compound & symmetry & system & theory & remark & result \\
\hline
rhombohedral NbTa$_{2}$N$_{3}$ & #155 & +1.6% equibiaxial strain in (10$\bar{1}$0) & r²SCAN & - & energy relative to the unstrained structure 13.30 meV/atom; direction-averaged in-plane stress σ$_{ip}$ (positive for tension) 12.05 GPa \\
rhombohedral ordered Ge$_{0.125}$Si$_{0.875}$ & #160 & -1.5% equibiaxial strain in (0001) & GFN1-xTB (tight binding) & - & energy relative to the unstrained structure 5.690 meV/atom; direction-averaged in-plane stress σ$_{ip}$ (positive for tension) -2.803 GPa \\
rhombohedral NiAl$_{3}$ (nickel trialuminide) & #166 & -1.5% equibiaxial strain in (0001) & DFT-LDA & doubtful & energy relative to the unstrained structure 3.499 meV/atom \\
monoclinic GaTlSeTe & #5 & +2.25% [100]/[010] shear strain & MACE-MPA-0 (machine-learned potential) & - & energy relative to the unstrained structure 0.385 meV/atom; shear stress 0.171 GPa \\
orthorhombic Cu$_{2}$Co$_{3}$ & #71 & uniaxially strained by +0.8% along [100] & MACE-MPA-0 (machine-learned potential) & - & energy relative to the unstrained structure 0.448 meV/atom; uniaxial stress (tension positive) 1.552 GPa \\
orthorhombic Sn$_{2}$Cu$_{3}$Ag$_{3}$ & #25 & +2% equibiaxial strain in (001), other strain components zero & r²SCAN & doubtful & energy relative to the unstrained structure 7.605 meV/atom \\
trigonal ordered WS$_{0.5}$Se$_{1.5}$ & #156 & -2.4% equibiaxial strain in (0001) & rev-vdW-DF2 & - & energy relative to the unstrained structure 18.46 meV/atom; direction-averaged in-plane stress σ$_{ip}$ (positive for tension) -6.341 GPa \\
trigonal B$_{3}$PSb$_{2}$ & #156 & +1% equibiaxial strain in (0001) & SevenNet-0 (machine-learned potential) & - & energy relative to the unstrained structure 2.286 meV/atom; direction-averaged in-plane stress σ$_{ip}$ (positive for tension) 2.216 GPa \\
orthorhombic AgBa$_{2}$Si$_{3}$ & #70 & uniaxially strained by -2.4% along [001] & GGA-PBE & - & energy relative to the unstrained structure 3.684 meV/atom; uniaxial stress (tension positive) -1.761 GPa \\
GaAl2N3 & Cm & -1.2% uniaxial strain along [100] & SevenNet-l3i5 (machine-learned potential) & - & energy relative to the unstrained structure 1.372 meV/atom; uniaxial stress (tension positive) -3.334 GPa \\
hexagonal AlTa$_{4}$C$_{3}$ & #194 & +2.4% equibiaxial strain in (0001), other strain components zero & r²SCAN & doubtful & energy relative to the unstrained structure 26.96 meV/atom \\
cubic Pb$_{2}$Ir$_{2}$O$_{7}$ & #227 & -1% equibiaxial strain in (111) & GGA-PBEsol & - & energy relative to the unstrained structure 3.228 meV/atom; direction-averaged in-plane stress σ$_{ip}$ (positive for tension) -3.767 GPa \\
orthorhombic ordered Mg$_{0.75}$Cd$_{0.25}$F$_{2}$ & #65 & +4.5% [100] uniaxial strain, lateral dimensions fixed & GGA-PBEsol & - & energy relative to the unstrained structure 12.44 meV/atom; uniaxial stress (tension positive) 7.036 GPa \\
orthorhombic ordered Ni$_{2}$Ge$_{0.5}$Si$_{0.5}$ & #59 & uniaxially strained by -0.8% along [010] & MACE-MPA-0 (machine-learned potential) & - & energy relative to the unstrained structure 0.622 meV/atom; uniaxial stress (tension positive) -2.199 GPa \\
MgZnO2 & R3m & -0.75% biaxial strain in the (10-10) plane & GGA-PBEsol & - & energy relative to the unstrained structure 0.869 meV/atom; direction-averaged in-plane stress σ$_{ip}$ (positive for tension) -1.426 GPa \\
cubic perovskite strontium titanium oxide & - & uniaxially strained by -3% along [111] & SevenNet-l3i5 (machine-learned potential) & - & energy relative to the unstrained structure 8.892 meV/atom; uniaxial stress (tension positive) -7.803 GPa \\
Sr2SnTiO6 & Fm-3m & -1.2% uniaxial strain along [110] & rigid-ion Morse (force field) & - & energy relative to the unstrained structure 1.415 meV/atom; uniaxial stress (tension positive) -2.988 GPa \\
cubic perovskite CsCdF3 & Pm-3m & -1% uniaxial strain along [110] & PET-MAD-S 1.6+D3(BJ) (machine-learned potential) & - & energy relative to the unstrained structure 0.406 meV/atom; uniaxial stress (tension positive) -0.705 GPa \\
L21 SnFe$_{2}$Ti & - & -1.5% equibiaxial strain in (001), other strain components zero & PET-OMAD-S (machine-learned potential) & - & energy relative to the unstrained structure 8.743 meV/atom; direction-averaged in-plane stress σ$_{ip}$ (positive for tension) -7.297 GPa \\
cubic KI (potassium iodide) & #221 & +0.8% equibiaxial strain in (110) & PET-OMAD-S+D3(BJ) (machine-learned potential) & - & energy relative to the unstrained structure 0.452 meV/atom; direction-averaged in-plane stress σ$_{ip}$ (positive for tension) 0.250 GPa \\
MnGa4 & Im-3m & +1.2% biaxial strain in the (001) plane & PET-OMat-S (machine-learned potential) & - & energy relative to the unstrained structure 2.446 meV/atom; direction-averaged in-plane stress σ$_{ip}$ (positive for tension) 1.841 GPa \\
rhombohedral AlGa$_{2}$In$_{2}$P$_{5}$ & #160 & -2.4% equibiaxial strain in (0001) & GFN1-xTB (tight binding) & - & energy relative to the unstrained structure 11.95 meV/atom; direction-averaged in-plane stress σ$_{ip}$ (positive for tension) -3.494 GPa \\
hexagonal TlZnGd & #194 & -0.8% equibiaxial strain in (0001) & SevenNet-0 (machine-learned potential) & - & energy relative to the unstrained structure 0.675 meV/atom; direction-averaged in-plane stress σ$_{ip}$ (positive for tension) -0.566 GPa \\
ordered Hf$_{0.5}$Zr$_{0.5}$Se$_{2}$ & - & 2D sheet, both in-plane lattice constants changed by +2% & PET-OMAD-S (machine-learned potential) & - & energy relative to the unstrained structure 6.667 meV/atom; mean in-plane stress (σ$_{xx}$ + σ$_{yy}$)/2 (negative in compression) 1.300 N/m \\
MnFe2Co4Ni5 & Pmm2 & -0.8% biaxial strain in the (001) plane & MACE-MPA-0 (machine-learned potential) & - & energy relative to the unstrained structure 1.008 meV/atom; direction-averaged in-plane stress σ$_{ip}$ (positive for tension) -1.841 GPa \\
alpha-trizinc diphosphide & #137 & uniaxially strained by +1.6% along [100] & SevenNet-l3i5 (machine-learned potential) & - & energy relative to the unstrained structure 1.129 meV/atom; uniaxial stress (tension positive) 1.175 GPa \\
α-lithium metaaluminate & #166 & -2.4% equibiaxial strain in (0001) & rigid-ion Morse (force field) & - & energy relative to the unstrained structure 15.91 meV/atom; direction-averaged in-plane stress σ$_{ip}$ (positive for tension) -13.94 GPa \\
orthorhombic In6AlGaS8 & Amm2, No. 38 & +2.4% biaxial strain in the (010) plane & r²SCAN & - & energy relative to the unstrained structure 5.076 meV/atom; direction-averaged in-plane stress σ$_{ip}$ (positive for tension) 1.319 GPa \\
hexagonal Pt$_{3}$Ru$_{5}$ & #187 & +2.4% equibiaxial strain in (0001) & MACE-MPA-0 (machine-learned potential) & - & energy relative to the unstrained structure 29.27 meV/atom; direction-averaged in-plane stress σ$_{ip}$ (positive for tension) 12.54 GPa \\
orthorhombic NbTiSi$_{4}$ & #22 & +1% equibiaxial strain in (100) & MACE-MPA-0 (machine-learned potential) & - & energy relative to the unstrained structure 3.625 meV/atom; direction-averaged in-plane stress σ$_{ip}$ (positive for tension) 3.920 GPa \\
SrHfO3 & P4/mbm & +1.5% uniaxial strain along [110] & GGA-PBEsol & - & energy relative to the unstrained structure 2.430 meV/atom; uniaxial stress (tension positive) 4.056 GPa \\
trigonal LaYO$_{3}$ (lanthanum yttriate) & #164 & +1% equibiaxial strain in (10$\bar{1}$0), other strain components zero & r²SCAN & - & energy relative to the unstrained structure 2.569 meV/atom; direction-averaged in-plane stress σ$_{ip}$ (positive for tension) 2.673 GPa \\